With r2SCAN+rVV10, we obtain for the (110) tetragonal La8SnBi5 surface (I-4, No. 82) (half a plane of Bi termination above La) a work function Φ of 3.33 eV.
Calculations on the (110) surface of YCu4In (F-43m) (ending in half a plane of Cu over YCu2In) with r²SCAN yield a work function Φ of 4.15 eV.
Calculations on the (10-11) surface of Co2Ni7 (P-31m) (ending in CoNi2 over 3 Ni) with r²SCAN yield a work function Φ of 4.50 eV.
Calculations on the (100) surface of Ca3Au (Pnma) (ending in Ca over Au) with r²SCAN yield a work function Φ of 2.79 eV.
Calculations on the (110) orthorhombic YGe2 surface (Cmcm, No. 63) (Y termination above Ge) with r²SCAN yield a work function Φ of 2.85 eV.
With r²SCAN, we obtain for the (100) cubic TbCu4Au surface (F-43m, No. 216) (half a plane of Au termination above 2 Cu) a work function Φ of 4.45 eV.
With r²SCAN, we obtain for the (100) surface of LaRh2Bi2 (P21/m) (ending in Bi over RhBi) a work function Φ of 3.98 eV.
Calculations on the (110) tetragonal Nb7Mo surface (P4/mmm, No. 123) (Nb7Mo termination above Nb7Mo) with r²SCAN yield a work function Φ of 4.55 eV.
With r²SCAN, we obtain for the (11-20) surface of Hf3Ti3NiSb2 (P-62m) (ending in 2 Ti over NiSb2) a work function Φ of 3.48 eV.
Calculations on the (001) surface of Ge5Se6 (C2/m) (ending in half a plane of Ge over 3 Se) with r²SCAN yield a work function Φ of 4.88 eV.
Calculations on the (11-1) surface of Ti5TaO12 (C2/m) (ending in 3 O over 3 Ti) with r²SCAN yield a work function Φ of 5.25 eV.
Calculations on the (101) tetragonal SrNiSn3 surface (I4mm, No. 107) (Sr termination above Sn and Sn) with r²SCAN yield a work function Φ of 2.32 eV.